At the PBEsol on r²SCAN geometries level, an extra Hf atom in amorphous TiB2 (relaxed from the largest voids, mean over sites) (remark: not checked against measurements; a learned potential made the glass; the glass settled further at some sites) shows an insertion energy relative to bulk Hf of -1.40 eV.
According to RPBE on r²SCAN geometries, the Cr interstitial in moly disilicide (No. 139) (remark: not checked against measurements; may not be converged with the cell's size) has a heat of solution of Cr from bulk chromium of 5.53 eV.
At the PBEsol on rescaled r²SCAN geometries level, O trapped at a vacancy of Ru in RuTi (No. 221) (O coordination: 1 Ru + 4 Ti, incl. E_f of the Ru vacancy, μ_O from O2(g), μ_Ru from elemental Ru) (remark: not checked against measurements) shows a solution energy without ZPE correction of -1.37 eV and a dissolution energy with r2SCAN zero-point correction of -1.33 eV.
According to RPBE on r²SCAN geometries, the Cd interstitial in titanium(III) nitride (No. 225) (remark: not checked against measurements; it pushes an atom of Ti off its site) has a heat of solution of Cd from bulk cadmium of 13.65 eV.